Calculated properties

Task: estimate the r2SCAN+rVV10 result for Ta (110)/tetragonal zirconia-type ZrO2 (101).
Answer: equilibrium interfacial distance d0 1.30 Å

Task: estimate the r2SCAN+rVV10 result for Zr(0001) on CaO(001) (rock salt structure).
Answer: equilibrium interfacial distance d0 2.55 Å

Q: What does r2SCAN+rVV10 give for Os (0001)/WO3 (−101)?
A: The equilibrium interfacial distance d0 is 1.99 Å.

Q: What does r2SCAN+rVV10 give for W (110)/LiTaO3 (10−10)?
A: The equilibrium interfacial distance d0 is 1.27 Å.

Q: What does r2SCAN+rVV10 give for Cu3Au (111)/corundum-type Al2O3 (11−20)?
A: The equilibrium interfacial distance d0 is 1.96 Å.

Q: What does r2SCAN+rVV10 give for Nb (110)/tetragonal zirconia-type ZrO2 (001)?
A: The equilibrium interfacial distance d0 is 1.40 Å.

Q: What does r2SCAN+rVV10 give for Ru(0001) on SnO2-ended BaSnO3(001) (cubic perovskite structure)?
A: The equilibrium interfacial distance d0 is 2.20 Å.

Task: estimate the r2SCAN+rVV10 result for Ru (0001)/La2SiO5 (100).
Answer: equilibrium interfacial distance d0 2.13 Å

Task: estimate the r2SCAN+rVV10 result for Cr(110) on ZrSiO4(101) (zircon structure).
Answer: equilibrium interfacial distance d0 1.95 Å